Calculated properties

formula, symmetry, functional, density of states at the Fermi energy [per eV per atom]
B4Ti3, Immm, r²SCAN, 0.30
Ag4Al5, P-1, r²SCAN, 0.30